{"compound": "PbPd₂As₂", "space_group": "P4/nmm", "method": "PBE", "density of states within about 0.2 eV of the Fermi level [states/eV per atom]": 0.456}
{"compound": "FePtPd₂Ni₄", "space_group": "P4mm", "system": "Al_Pt, 1 of 4 replaced", "method": "r²SCAN", "density of states within about 0.4 eV of the Fermi level [states/eV per atom]": 0.843, "spin polarisation near the Fermi level [%]": -58.48, "net spin moment of the cell [μB]": 26.99, "largest spin moment on one atom [μB]": 3.280}
{"compound": "Hf₃ZrS₅Se₃", "space_group": "Cm", "system": "vanadium replacing hafnium (next to 4 S and 2 Se), 1 of 6 replaced", "method": "r2SCAN+D3(BJ)-ATM", "net spin moment of the cell [μB]": 1, "largest spin moment on one atom [μB]": 1.271}
{"compound": "CsNiCl3-type CsCdBr₃", "system": "In_Cd, 1 of 6 replaced", "method": "r²SCAN", "lattice constant a [Å]": 7.768, "lattice constant c [Å]": 6.817, "mean distance from the doped site to its 6 nearest neighbours [Å]": 2.897, "change in volume per atom [%]": 1.197}
{"compound": "NaNO₂", "space_group": "Imm2", "method": "MS2", "calculated smallest direct gap [eV]": 3.068, "experiment": "optical gap 3.14 eV (single crystal, 298 K, approximate, optical absorption edge)"}
{"compound": "ScInGa2O6", "space_group": "Cm", "method": "PBE", "electron effective mass [m_e]": 0.29}
{"compound": "ZnSiN₂", "space_group": "R3m", "method": "PBEsol", "lattice constant a [Å]": 3.055, "lattice constant c [Å]": 15.47}
{"compound": "Zn₃CdS₄", "space_group": "P4̄3m", "method": "PBEsol", "density [g/cm³]": 4.427, "mean distance to the nearest neighbour [Å]": 2.352, "lattice constant a [Å]": 5.472, "mean distance from Cd to its 4 nearest neighbours [Å]": 2.485, "mean distance from Zn to its 4 nearest neighbours [Å]": 2.333}
{"compound": "ZrN", "system": "(101̄0)-oriented film, ca. 8 Å thick, outermost zirconium exchanged for molybdenum", "method": "r²SCAN", "magnetic moment [μB/atom]": 0.18}
{"compound": "Si₅PC₂", "space_group": "Cm", "system": "two solute atoms far from each other", "method": "PBE", "density of states within about 0.4 eV of the Fermi level [states/eV per atom]": 0.180, "interaction energy of the pair (negative for attraction) [eV]": -1.235}
{"compound": "Sr₂TiRuO₆", "space_group": "P4/mmm", "system": "Na_Sr, 1 of 8 replaced", "method": "LDA", "substitution energy [eV]": 3.47}
{"compound": "MgZnSi₂O₆", "space_group": "R3", "method": "PBEsol+U", "calculated band gap [eV]": 4.37}
{"compound": "3R-CuInO₂", "system": "In_Cu[0], biaxially strained by -2% in the (0001) plane, cell of 28 atoms", "method": "PBE", "mean outward shift of the defect site's first shell of neighbours [Å]": 0.153, "largest shift of a host atom [Å]": 0.157}
{"compound": "NiCrO₄", "space_group": "C2/m", "system": "ultrathin sheet, 2-layer", "method": "PBE+D3(BJ)", "magnetic moment [μB/atom]": 0.33}
{"compound": "ScInAl₂N₄", "space_group": "P2/m", "system": "V_N[0] (next to 3 Al, 2 In and 1 Sc), supercell size: 32 atoms, reference: pure elements", "method": "PBEsol", "formation energy [eV]": 3.02}
{"compound": "Pd₃PtGe₂Si₂", "space_group": "Cm", "method": "PBEsol", "remark": "doubtful: it includes the strain energy of another functional's geometry", "energy of mixing from Pd2GeSi and Pt2GeSi in the Cm structure [meV/atom]": -8.778}
{"compound": "Ta3AlSi2C5", "space_group": "Cm", "method": "PBEsol", "formation energy [eV/atom]": 0.06}
{"compound": "Ga5AsSb4", "space_group": "Cm", "system": "(010) surface, 8.5 Å film", "method": "r2SCAN+rVV10", "remark": "doubtful: it includes the strain energy of another functional's geometry", "surface energy [J/m2]": 0.68}
{"compound": "Rb4PCl", "space_group": "Pmn21", "method": "PET-OMat-S (machine-learned potential)", "remark": "without LO-TO splitting", "highest zone-center phonon [cm-1]": 157}
{"compound": "tetragonal SrHfO3", "space_group": "I4/mcm", "system": "N substituting for O (6-fold site), 1 in 18", "method": "PBEsol", "substitution energy [eV]": 5.58}
{"compound": "VCo₄Ni₃Si₄", "space_group": "Pm", "system": "Cu_Co (site 4 of 4), dopant: Cu, 12.5%", "method": "PBEsol", "lattice constant a [Å]": 4.933, "lattice constant b [Å]": 3.662, "lattice constant c [Å]": 7.197, "mean distance from the doped site to its 13 nearest neighbours [Å]": 2.555, "change in volume per atom [%]": 1.034}
{"compound": "InGa₂AlSb₄", "space_group": "P3m1", "method": "PET-MAD-S 1.6+D3(BJ) (machine-learned potential)", "volume [Å³/atom]": 30.0}
{"compound": "In₂Al₂P₃Bi", "space_group": "Pm", "system": "Bi_In[0] (next to 1 Bi and 3 P), supercell size: 32 atoms, reference: pure elements", "method": "PET-OMat-S (machine-learned potential)", "formation energy [eV]": 1.53}
{"compound": "HfGeO₄", "space_group": "Cmmm", "system": "In_Ge, 1 of 4 replaced", "method": "LDA", "lattice constant a [Å]": 6.565, "lattice constant b [Å]": 6.608, "lattice constant c [Å]": 3.079, "mean distance from the doped site to its 6 nearest neighbours [Å]": 2.140, "change in volume per atom [%]": 4.096}
{"compound": "ε-TaN", "space_group": "P6̄2m", "method": "PBEsol", "lattice constant a [Å]": 5.185, "lattice constant c [Å]": 2.897, "experiment": "a = 5.185, c = 2.908 Å (ε, hexagonal, powder, Debye-Scherrer X-ray diffraction)"}
{"compound": "Ge₅Si₃C₂ (0 1 0)", "space_group": "Cm", "system": "slab thickness = 3.7 Å", "method": "LDA", "ionization potential [eV]": 5.04}
{"compound": "2H-WSe₂", "system": "W_Se[0], biaxially strained by +0.5% in the (0001) plane, cell of 24 atoms", "method": "HSE06", "calculated widest gap near the Fermi level [eV]": 0.591, "calculated gap between filled and empty levels [eV]": 0.000, "experiment": "undoped WSe2 (P63/mmc): band gap 1.2 eV (indirect)"}
{"compound": "rutile SnO2", "space_group": "P42/mnm", "system": "(100) surface, 9.7 Å film", "method": "HSE06@PBE", "electron affinity [eV]": 6.51, "experiment": "SnO2 (P42/mnm): electron affinity 4.9 eV"}
{"compound": "CsRbTl₂Cl₆", "space_group": "F4̄3m", "method": "PBEsol+D3", "remark": "doubtful: it includes the strain energy of another functional's geometry", "formation energy [eV/atom]": -1.60}
{"compound": "BaZrO₃", "space_group": "P4/mmm", "system": "V_Ba[0], biaxially strained by +1.5% in the (001) plane, cell of 30 atoms", "method": "AM05", "remark": "doubtful: the moment doesn't fit the electron count, so bands are partly filled on this k-mesh", "calculated widest gap near the Fermi level [eV]": 3.120, "calculated gap between filled and empty levels [eV]": 0.000, "experiment": "undoped BaZrO3 (cubic perovskite, Pm-3m): band gap 5.3 eV"}
{"compound": "GeSiO4", "space_group": "I-4", "system": "neutral Ge-on-Si antisite, 30-atom cell", "method": "PBEsol", "calculated widest gap near the Fermi level [eV]": 4.300, "calculated gap between filled and empty levels [eV]": 4.300}
{"compound": "TaNbRu₂ (1 1 0)", "space_group": "P4/mmm", "system": "slab thickness = 4.3 Å", "method": "PBE", "density of states within about 0.2 eV of the Fermi level [states/eV per atom]": 1.178}